Calculated properties

Task: estimate the PET-MAD-S 1.6 (machine-learned potential) result for Sr3Hg2Sn2 (Immm).
Answer: lowest ω_opt(Γ) (< 0 if imaginary) 32.00 1/cm

Q: What does PET-OMAD-S (machine-learned potential) give for Li2SiSe3 (Cmc2_1)?
A: The lowest ω_opt(Γ) (< 0 if imaginary) is 47.76 1/cm.

Q: What does HSE06 hybrid DFT give for Ti5In3 (Cmmm)?
A: The lowest ω_opt(Γ) (< 0 if imaginary) is 100.8 1/cm.

Q: What does DFT (PBEsol) give for Ir3Mg4 (R-3m)?
A: The lowest ω_opt(Γ) (< 0 if imaginary) is 25.20 1/cm.

Task: estimate the PET-OMat-S (machine-learned potential) result for CoMn2TiO6 (R3).
Answer: lowest ω_opt(Γ) (< 0 if imaginary) 134.1 1/cm

Q: What does PET-OMat-S (machine-learned potential) give for Fe3Se4 (P6_3/m)?
A: The lowest ω_opt(Γ) (< 0 if imaginary) is 68.44 1/cm.

Task: estimate the PET-OMat-S (machine-learned potential) result for Ir2RhCu21 (P2/m).
Answer: lowest ω_opt(Γ) (< 0 if imaginary) 47.15 1/cm

Q: What does PET-OMat-S (machine-learned potential) give for Cu5GaAl4 (P4/mmm)?
A: The lowest ω_opt(Γ) (< 0 if imaginary) is 66.09 1/cm.

Task: estimate the MACE-MPA-0+D3(BJ) (machine-learned potential) result for C5H12N2S (P2_1/c) (under 2 GPa).
Answer: lowest ω_opt(Γ) (< 0 if imaginary) 30.80 1/cm

Task: estimate the EAM (force field) result for Au7Pb (Fm-3m).
Answer: lowest ω_opt(Γ) (< 0 if imaginary) 21.74 1/cm

Task: estimate the PET-OMat-S (machine-learned potential) result for CdHgSeTe (Pmm2).
Answer: lowest ω_opt(Γ) (< 0 if imaginary) 23.50 1/cm

Q: What does DFT (PBEsol) give for AuCu2Ag (P4/mmm)?
A: The lowest ω_opt(Γ) (< 0 if imaginary) is 103.1 1/cm.

Task: estimate the PET-OMat-S (machine-learned potential) result for TiMoFe2As4 (Pm).
Answer: lowest ω_opt(Γ) (< 0 if imaginary) 91.01 1/cm

Q: What does PET-OMat-S (machine-learned potential) give for FeNi2Te4 (C2/m)?
A: The lowest ω_opt(Γ) (< 0 if imaginary) is 55.96 1/cm.

Task: estimate the SevenNet-l3i5 (machine-learned potential) result for Pt5SnSb (P4/mmm).
Answer: lowest ω_opt(Γ) (< 0 if imaginary) 53.61 1/cm

Task: estimate the SevenNet-0 (machine-learned potential) result for RbScTe2 (P6_3/mmc).
Answer: lowest ω_opt(Γ) (< 0 if imaginary) 23.79 1/cm